HSE06 ΔSCF on r²SCAN geometries gives a Ga atom (neighbours O at 1.84, 1.85, 1.86 and 1.98 Å; nearest metal In at 2.99 Å; 2.72 Å from the defect) at interstitial H (charge +1; as a hydroxyl; nearest metals In at 2.6 Å, In at 2.7 Å, Ga at 2.7 Å, In at 2.8 Å and In at 3.0 Å) in a-In–Ga–Zn–O with cation ratio In:Ga:Zn = 2:1:2 (remark: not checked against measurements; a learned potential made the glass; without the cell's charged background, about 0.2 eV higher per unit of positive charge) a Ga 2p core-level binding energy shift relative to the Ga average in the defect-free film of 0.41 eV.
LAK + Landauer transport gives the (41-51) twin interface in WC-type TaN (remark: the same calculation in r2SCAN missed its lab check on pure metals' clean boundaries; a lower structure may exist; sensitive to the cell, as the crystal has few channels) an area-normalized resistance of 175 fΩ m², a ⟨R⟩, average electron reflection probability of 83.3 % and an area-normalised Landauer conductance, G/A of 0.004764 ×10¹⁵ S/m².
TASK gives Ti on Si's site near the interface of pseudomorphic Si0.75Ge0.25 on Si(001) (Si0.75Ge0.25 side of interface 1, depth 2.1 Å, 4 Si first neighbours) (remark: one site in one model) a 0/-1 CTL relative to the Si0.75Ge0.25 VBM of 0.62 eV.
r2SCAN gives La substituting for Si in a stack of a-HfO2 and a-SiO2 between TiN(001) electrodes, with 1.7 extra O per nm² (3.5 Å from the electrode's outer plane at interface 2 (with the amorphous SiO2), in the amorphous SiO2, at a site bonded to 4 O, 8.6×10¹³ per cm²) (remark: one site in one model; the defect moves or rebonds away from this site; includes another atom's leaving its site; only its sign was checked against measurements) a ΔSBH for electrons (positive = increase in effective work function) of 0.68 eV.
r2SCAN predicts that interstitial Zr at the Frank partial of interstitial type in Si [Fd-3m] (Burgers vector 1/3⟨111⟩, line along ⟨110⟩, fault plane (111), core structure: 5/7 ring, with every atom fourfold, one defect per 15.4 Å of line) (remark: not checked against measurements) has a charge transition level ε(+1/0) at the dislocation core, relative to the bulk VBM of 0.25 eV, an ε(+1/0) − E_VBM in the bulk of 0.64 eV and an ε(0/-1) − E_VBM in the bulk of 0.70 eV.
PBEsol gives a single Co adatom on one pseudomorphic layer of Ir grown on Rh(111) (remark: the added element's arrangement is assumed) a nearest-neighbor Ir distance at the lowest-energy site of 2.34 Å, a h_ad at the global-minimum site (zero at the clean surface's outermost atom) of 1.74 Å, a Bader charge q in the most favorable site of 0.38 e, a Hirshfeld spin moment (absolute value) of the adsorbed atom at its global-minimum adsorption site of 1.86 Bohr magnetons and an energy cost of moving from the fcc to the hcp hollow of -0.067 eV.
PBEsol predicts that the band of the symmetric In-C stretch of CH3 bonded to In (one mode per cell) at the reacting site after the step Hf-O-H* + InMe3 → Hf-O-InMe2* + CH4 (earlier: HfCl4 binds at O-H and loses Cl as HCl, then H2O replaces the grafted group's Cl with OH, releasing HCl (three times)) on α-cristobalite SiO2(101) with 4.9 single silanols per nm² (1.6 nm² cell) (remark: such values missed their lab check in r2SCAN+rVV10; noisy force constants; the product may have lower forms) has a harmonic wavenumber of 478 1/cm.
ωB97M-V//ωB97X-D3(BJ) gives the gas-phase dissociative electron attachment e⁻ + SbH2(OtBu) → SbH(OtBu) + H⁻ (remark: not checked against measurements) a thermochemical threshold E_th(0 K) of 1.92 eV.
LAK + Landauer transport gives Sn at the Σ3 (111)[1-10] symmetric tilt grain boundary in bcc W (substituting for W, 2.87 solute atoms per nm²) (remark: the same calculation in r2SCAN missed its lab check on pure metals' clean boundaries; may not be converged) an increase in resistance-area product over the clean boundary of 0.28 fΩ m², an area-normalized resistance of 1.95 fΩ m², a ⟨R⟩, average electron reflection probability of 59.0 % and an area-normalised Landauer conductance, G/A of 0.3022 ×10¹⁵ S/m².
r²SCAN+rVV10 gives SF6 on an unpassivated Si0.5Ge0.5(100) film surface, buckled dimers, primitive (2×2) reconstruction (coverage 0.82 per nm², reacted: split into SF3 (on Ge), F (on Ge) and 2 × F (on Si), 3 S-F bonds opened) (remark: this method missed its lab check; one random arrangement of the alloy; other products may be lower) a reactive adsorption energy E_ads vs. gas-phase adsorbate (more negative = stronger binding) of -7.37 eV.
HSE06 predicts that a tantalum atom occupying a hafnium lattice site paired with a scandium atom occupying a hafnium lattice site in ferroelectric orthorhombic HfO2 (charge +1, spin 1/2, about C1 symmetry, nucleus: Sc with 7 O at 2.10 to 2.30 Å, part of the defect, 2.15 Å from the atom with the most spin) (remark: not checked against measurements; the electron may be partly the host's own) has a ⁴⁵Sc quadrupolar coupling constant C_Q of -17.9 MHz and a η_Q of 0.53.
RPBE//rev-vdW-DF2 gives the reaction Ti(N(CH3)2)3(Cp)* → Ti(N(CH3)2)2(Cp)* + N(CH3)2* on Si-terminated C54-TiSi2(111) precovered with 2.8 (Cp) per nm² (supercell area of 1.82 nm²) (remark: it binds differently on the clean surface) a transition-state energy relative to that on the clean surface, both referenced to the gas phase of 1.55 eV.